With r²SCAN, we obtain for cubic Co<sub>4</sub>Cu<sub>3</sub>CaO<sub>12</sub> (#204) a shear modulus of 112 GPa and a Young's modulus of 289 GPa. With r²SCAN, we obtain for the (001) surface of Ta4MoFe (P4/mmm) a work function of 4.27 eV. Calculations on K4Hf5O12 (P-3m1) with HSE06 yield a computed least direct gap of 4.79 eV, a computed band gap with spin-orbit coupling of 4.79 eV, a density of 6.82 g/cm³ and an energy above competing phases of -15 meV/atom. Calculations on the (10-10) surface of Zr7Co3 (P63mc) (no spin) with r²SCAN yield a work function of 3.54 eV.